First-principles data

[GGA-PBEsol] Hf2VGe2 [P4/mbm, tetragonal]: lowest q = 0 optical phonon frequency ν_opt (minus sign if imaginary) = 74.75 1/cm
[vdW-DF3-opt1] TeAsI [C2/m]: lowest q = 0 optical phonon frequency ν_opt (minus sign if imaginary) = 43.70 1/cm
[optB88-vdW+U] Ag2ZnSiTe4 [I-4, tetragonal]: hole eff. mass (directional harmonic avg.) = 0.147 m_0
[MACE-MPA-0 (machine-learned potential)] Ta8Ru3Cu5 [P4mm, tetragonal]: elastic modulus C44 = 81.32 GPa, Poisson's ratio (Voigt–Reuss–Hill average) = 0.360, aggregate compressional wave velocity VP = 4.488 km s⁻¹, polycrystalline transverse sound velocity = 2.099 km s⁻¹, elastic-constant Debye temperature TD = 282.8 K